amorphous InGaZnO4 of low density (5.24 g/cm³), O atom (bonded to 2 In and 2 Zn; 3.92 Å from the defect) at an O vacancy (charge +2; the missing O was bonded to 1 In, 2 Ga and 1 Zn; nearest metals Ga at 1.9 Å, Ga at 2.0 Å, Zn at 2.1 Å, In at 2.5 Å and Zn at 3.7 Å) by DFT-r2SCAN (remark: not checked against measurements; a learned potential made the glass; includes a lasting rearrangement of the glass; without the cell's charged background, about 0.2 eV higher per unit of positive charge; with the core hole its sign may differ) -> initial-state chemical shift of the O 1s binding energy from its mean in the defect-free film -0.14 eV, O 1s binding energy shift in the initial-state approximation, relative to the same atom without the defect 0.16 eV